First-principles data

## NiCu11Sn4 (Pmm2), neutral C interstitial, 32-atom cell
r2SCAN results
DOS near EF (about ±0.4 eV): 0.261 states/eV per atom